Simulation summary

crystal & space group & case & theory & result \\
\hline
B$_{3}$As$_{2}$Sb & #119 & at 2.5 GPa & PBE0 & calculated direct gap E$_{g}$,dir 2.284 eV \\
Nb$_{3}$Ag$_{2}$ & #139 & - & MACE-MPA-0 (machine-learned potential) & lowest ω$_{opt}$(Γ) (< 0 if imaginary) 94.14 cm⁻¹ \\
ScInN2 & R-3m & -0.75% biaxial strain in the (0001) plane & PBEsol & a-axis lattice constant 3.211 angstrom; unit cell dimension c 31.52 angstrom; ρ$_{calc}$ 6.648 g cm⁻³; mean nearest-neighbour distance 2.258 angstrom; shortest center-to-vertex distance in the Sc coordination polyhedron 2.225 angstrom; longest Sc bond length in the first coordination shell 2.256 angstrom \\
In2Al2As3Bi & Pmm2 & - & LDA & N(E) within ~0.2 eV of E$_{F}$ 0.040 states/eV per atom \\
MgZn4Se2Te3 & R3m & - & PET-OMat-S (machine-learned potential) & polycrystalline shear modulus in the Voigt-Reuss-Hill approximation 19.93 GPa; Young's modulus (Voigt–Reuss–Hill average) 51.79 GPa; elastic tensor component C$_{11}$ 73.08 GPa; elastic tensor component C$_{12}$ 28.06 GPa; elastic tensor component C$_{13}$ 25.03 GPa; elastic tensor component C$_{33}$ 85.37 GPa \\
SrAg$_{2}$PbS$_{4}$ & #121 & +1.5% uniaxial strain along [100] & PET-MAD-S 1.6 (machine-learned potential) & lowest ω$_{opt}$(Γ) (< 0 if imaginary) 53.10 cm⁻¹ \\
Ca2ScAgO4 & P4/mmm & - & HSE06 & average volume per atom 16.2 Å^3/atom \\
CdHg$_{3}$ZnS$_{5}$ & #160 & at 0.5 GPa & PET-OMat-S (machine-learned potential) & average volume per atom 25.2 Å^3/atom \\
LaCd3Al2 & P6/mmm & - & rev-vdW-DF2 & B$_{0}$ 58 GPa \\
Rb$_{5}$AuO$_{2}$Te & #123 & - & HISS & average volume per atom 33.7 Å^3/atom \\
Ba$_{2}$SrAu$_{3}$O$_{6}$ & #12 & - & r²SCAN & formation energy -1.49 eV/atom \\
RbHgScF$_{6}$ & #149 & - & WC & calculated energy band gap 3.40 eV \\